crystal	space group	measured	method	result
Hg2TeS	R3m	-	r2SCAN+rVV10	elastic shear modulus 9 GPa; Young's modulus (Y) 24 GPa
Ag2MgGeTe4	I-42m	-	AMSET without the carriers' screening of phonons (r2SCAN's bands fitted to HSE06's, with spin-orbit coupling)	n-type Seebeck coefficient S (10¹⁹ cm⁻³, 900 K, AMSET) -304 uV/K; 1/τ_POP (electrons, pure crystal, 900 K) 63.4 per ps; ratio of POP to total scattering rate for electrons in the pristine crystal at T = 900 K 86 %
α-Mg₂SiO₄	-	band gap 7.8 eV (forsterite)	DD-RSH-CAM	calculated electronic band gap 9.17 eV
Sc2TiO5	Cmc21	-	G0W0@r2SCAN	offset of the lowest direct bandgap above the fundamental bandgap in one-shot GW before excitonic corrections 0.04 eV
Dy2NiPtO6	P21/c	-	r2SCAN+U	theoretical density 9.85 g/cm³; energy relative to competing phases 15 meV/atom
Li2GeO3	Cmc21	-	HSE06	HSE06 hole complexity factor 3.0; HSE06 hole effective mass along the lightest direction 2.78 m0; HSE06 hole effective mass along the heaviest direction 7.91 m0; min[E_VB1(k) − E_VB2(k)] for the top two valence bands near the VBM (HSE06) 0.00 eV; assured HSE06 complexity factor for holes 1.4; assured hole DOS mass m_dh calculated with the HSE06 hybrid functional 5.39 m0
Na2UO4	Pbam	-	r2SCAN	electronic contribution to the dielectric constant 3.58; minimum optical phonon frequency at q = 0 58 cm-1; max. Gamma-point phonon frequency (incl. LO/TO splitting) 795 cm-1; lowest polar phonon frequency 58 cm-1; zero-frequency birefringence 1.40
NpBi₃	Pm3̄m, no. 221	-	r2SCAN	color coordinate difference a* − b* -4.0
Bi₄Ru₆O₁₉	P1, no. 1	-	r2SCAN	elastic shear modulus 48 GPa; Young's modulus (Y) 121 GPa
MgHgCd₂S₄	I4̄2m, no. 121	-	DD-RSH-CAM with spin-orbit coupling	calculated DD-RSH-CAM minimum direct gap minus fundamental gap 0.00 eV
CaPdSi	P2₁/c, no. 14	-	r2SCAN	cell volume per atom 19.6 Å3/atom
Sc₆NpO₁₂	R3̄, no. 148	-	r2SCAN	theoretical density 5.17 g/cm³; energy relative to competing phases -1 meV/atom; atomization energy per atom 6.99 eV atom⁻¹